First-principles data

compound; symmetry; system; method; remark; result
a-InZnO (In:Zn = 2:1); -; H on metal at an O vacancy holding one H (charge +1); LAK on r2SCAN geometries; "such values missed their lab check, which had only other elements; a learned potential made the glass; some sites aren't minima in HSE06; some sites include a lasting rearrangement of the glass"; size of the quadrupole coupling C_Q of ²H (mean over the 5 sites where it's bonded to 1 In and 1 Zn) 0.061 MHz
clean (001) face of HfO2 in the monoclinic phase; -; "surface Hf atom (bonded to 6 O, and to F of the adsorbate; 1.2 Å below the adsorbate-free surface's top heavy atom) beside reacted NF3 (split into N (on O) and 3 × F (on Hf)), coverage 0.95 per nm²"; HSE06 ΔSCF on r2SCAN+rVV10 geometries; "its lab check passed, but had no case like this; the surface is metastable, as it has a lower form; other products may be lower; less sure for a transition metal in a compound"; core-level Hf 4f7/2 binding-energy shift (relative to the substrate's own line) 0.12 eV
cleavage of SiH4* into SiH3* + H* on a CoSi2(111) slab terminated by Si and pre-covered by 6.3 CH2CHCH2 per nm²; -; 1.12 nm² cell; harmonic transition-state theory on rev-vdW-DF2; "this method missed its lab check on clean surfaces' barriers; the surface itself rearranges; the layer rearranges into a higher form than its reference, and a lower one may exist; the barrier may be too high, as the path starts above the reactants' lowest state; the search may have missed a lower arrangement of the layer; the barrier may be too low, as DFT didn't follow the whole path"; log10 of the backward rate constant in s⁻¹ (300 °C, per site at unit coverages) -2.4
GdScO3 perovskite; -; (111) film at -2% biaxial strain, space group P21/c, pseudocubic axes a ≤ b ≤ c; LDA; "the same calculation in r2SCAN+rVV10 missed its lab check; r2SCAN+rVV10 missed a lab check of how strain shifts anatase's soft mode"; "soft-mode frequency along a 136 cm-1; soft-mode frequency along b 177 cm-1; soft-mode frequency along c 177 cm-1; soft-mode share of the ionic permittivity along a 0.60; soft-mode share of the ionic permittivity along b 0.25; soft-mode share of the ionic permittivity along c 0.25"
GaNi; Pm-3m, #221; (111) facet, 16.6 Å slab, relaxed in the 1×1 cell, cut between atomic planes 0.83 Å apart, with Ga outermost on one side and Ni on the other, on the side cut with Ga outermost, for the Ni atom 0.87 Å below the outermost atom; r2SCAN; -; "outward displacement from the bulk site -0.04 Å; lateral displacement from the bulk site 0.00 Å; Bader charge -0.45 e; shortest Ni-Ga distance 2.435 Å"
gas-phase abstraction Cu(P(CH3)3)(acac) + NH2 → Cu(P(CH2)(CH3)2)(acac) + NH3; -; acac: acetylacetonate; transition-state theory with Eckart tunneling on r2SCAN-D4//ωB97X-D3(BJ); "not checked against measurements; overstated, as the saddle lies below the reactants"; "log10 of the rate constant in cm³ molecule⁻¹ s⁻¹ (100 °C, high-pressure limit) -9.5; log10 of the rate constant in cm³ molecule⁻¹ s⁻¹ (200 °C, high-pressure limit) -10.3; log10 of the rate constant in cm³ molecule⁻¹ s⁻¹ (300 °C, high-pressure limit) -11.0; log10 of the rate constant in cm³ molecule⁻¹ s⁻¹ (400 °C, high-pressure limit) -11.4"
reaction of RhCl3 with HBr to form RhBrCl2 and HCl in the gas phase; -; -; ωB97X-D3(BJ); a ground state's spin is unsure; "activation entropy at 298 K and 1 bar (from separated reactants, singlet path) -144.2 J/(mol K); zero-point contribution to the activation enthalpy (from separated reactants, singlet path) 2.3 kJ/mol"
P21/c-phase HfO2 doped with strontium (3.12% of cations), with oxygen vacancies on 1.56% of oxygen sites for charge compensation and on another 3.12% without compensation; -; stress-free, one quasi-random Hf31SrO61 cell; HSE06 on r2SCAN+rVV10 geometries; not checked against measurements; theoretical band gap (counting any defect levels) 1.69 eV